Computed values

| Formula | Space group | Method | Result |
|---|---|---|---|
| TaNbNiP | No. 11 | r²SCAN | quadrupole coupling size (Nb) 11.8 MHz; highest NQR line (Nb) 1.86 MHz; field gradient Vzz (Ni) -1.74 ×10²¹ V/m²; field gradient's asymmetry (Ni) 0.70; quadrupole coupling size (Ni) 6.81 MHz; highest NQR line (Ni) 3.67 MHz |
| InGaMoO6 | No. 102 | r²SCAN | volume 11.3 Å³ per atom |